Compound	Space group	Theory	Result
Y₂Si₇O₂	R-3m, no. 166	DFT-HSE06	calculated band gap 1.20 eV
Ta3Ru2	R-3m	DFT-PBEsol	bulk modulus 260 GPa
(20-21)-oriented tungsten tetraboride surface	P6₃/mmc, no. 194	DFT-r2SCAN	E_vac − EF 5.25 eV
gold(I) iodide	F-43m, no. 216	r²SCAN+rVV10	magnetization M 0.00 μB/atom